Computed values

intermetallic Fe5Ir4 (I4/mmm), (110)-oriented surface, 11.0 Å film / DFT-PBEsol / surface energy 3.05 J/m²
Ba2MgPtO6 (barium magnesium platinum oxide) (Fm-3m) / DFT-HSE06 / density of states within about 0.4 eV of the Fermi level 0.572 states/eV per atom
Hf2Ni2AlSb (I-42d), (100) surface, 10.5 Å film / EV93 / computed band gap 0.00 eV
ordered In0.875Ga0.125Se0.75S0.25 (P3m1), point defect Pb_In (site 2 of 7), 1 in 21 / r2SCAN+D3(BJ) / net spin moment of the cell 1 μB / largest spin moment on one atom 0.127 μB
Ta3V7Ge6 (tantalum vanadium germanide) (P-62m), point defect Ta_V (q = 0) (5-fold site), 32-atom cell / HSE03 / density of states within about 0.4 eV of the Fermi level 0.455 states/eV per atom
CaAuIn2 (Cmcm), (001) surface, 11.3 Å film / DFT-HSE06 / work function 4.11 eV
intermetallic Hf3Rh2In3 (P-62m), point defect Fe_Rh, 1 in 6 / AM05 (remark: doubtful: it includes the strain energy of another functional's geometry) / substitution energy 1.10 eV
CoNi3Cu4 (R3m), (11-20) surface, 6.2 Å film / DFT-r2SCAN / density of states within about 0.2 eV of the Fermi level 0.701 states/eV per atom / spin polarisation near the Fermi level -56.65 % / largest spin moment on one atom 2.114 μB
intermetallic Sr4IrAu (P4/mmm), (101)-oriented surface, 16.9 Å film / r2SCAN+SOC / work function 2.56 eV
α-GeTe (R3m), point defect In_Ge, 1 in 27 / DFT-PBEsol (remark: doubtful) / substitution energy -0.20 eV
Co2Al5 (P63/mmc), Au substituting for Al (next to 6 Al and 6 Co), 1 in 20 / DFT-HSE06 (remark: doubtful: the average over energy may be far from the value at the Fermi level itself, and can even change the other way) / density of states within about 0.4 eV of the Fermi level 0.243 states/eV per atom
Th3P4-type Np3As4 (I-43d), Ti substituting for Np, 8.33% Ti / DFT-HSE06 / density of states within about 0.4 eV of the Fermi level 0.361 states/eV per atom / spin polarisation near the Fermi level 19.25 % / net spin moment of the cell 34.49 μB / largest spin moment on one atom 3.316 μB